At the hybrid DFT (HSE06) level, NbSTe (space group Cm) (at 1.5 GPa) (remark: doubtful: the average over energy may be far from the value at the Fermi level itself, and can even change the other way) shows a density of states within about 0.4 eV of the Fermi level of 0.454 states/eV per atom.
According to TASK, Ti3V3CN5 (space group P3m1) has a density of states within about 0.4 eV of the Fermi level of 0.561 states/eV per atom.
According to SG4, Sb3Te3O (space group P63/m) (on the lattice of Sb3Se3O) (remark: doubtful) has a density of states within about 0.4 eV of the Fermi level of 0.368 states/eV per atom.
According to DFT (PBEsol), orthorhombic Y3Li4Ge4 (space group #71) (in the Y3Cu4Ge4 lattice) has a density of states within about 0.4 eV of the Fermi level of 0.235 states/eV per atom, a shear modulus (Hill average) of 62.04 GPa, a Young's modulus (Hill average) of 149.8 GPa, a Poisson's ratio (Hill average) of 0.207, a longitudinal speed of sound in a polycrystal of 5.690 km/s and a transverse speed of sound in a polycrystal of 3.459 km/s.